Crystal  System  Functional  Remark  Energy relative to the wurtzite phase [meV per formula unit]
rocksalt-structured AlN with substitutional Y at a cation fraction of 8.33%  stress-free, one quasi-random Al44Y4N48 cell  r2SCAN+rVV10  this method missed its lab check  367.6
rock-salt AlN co-doped with 12.5 at.% Mg and 12.5 at.% Si (cation basis)  stress-free, one quasi-random Al36Mg6Si6N48 cell  LDA  the same calculation in r2SCAN+rVV10 missed its lab check  191.0